First-principles data

According to MACE-MPA-0 (machine-learned potential), S_{Cl} in LuH2O2Cl in No. 62 (1 in 8) has a substitution energy E_sub of 2.71 eV. According to r²SCAN+rVV10, Bi_{Pb} in PbCaSr2Se4 in No. 10 (1 in 4) has a substitution energy E_sub of 2.09 eV. According to DFT (r2SCAN), Cu substituting for Zn (site 6 of 6) in CdZn3S2Te2 in Cm (1 in 12) has a substitution energy E_sub of 1.18 eV. According to PET-OMat-S (machine-learned potential), Cu_{Ag} in AgCNS in No. 58 (1 in 8) has a substitution energy E_sub of -0.12 eV. According to DFT (r2SCAN), Re_{Ti} in Heusler AlCu2Ti (1 in 8) has a substitution energy E_sub of 2.77 eV. At the DFT (r2SCAN) level, Cl_{O} (next to 1 Ca and 2 Sn) in SnCaK2O4 in No. 10 (1 in 16) shows a substitution energy E_sub of 2.88 eV. According to MACE-MPA-0 (machine-learned potential), Zn_{Cu} in θ-Ga2Cu (1 in 8) has a substitution energy E_sub of 0.35 eV. According to BEEF-vdW, Mg_{Sb} (next to 6 Se) in ScSbSe2Te in No. 1 (1 in 6) (remark: doubtful: it includes the strain energy of another functional's geometry) has a substitution energy E_sub of -1.57 eV.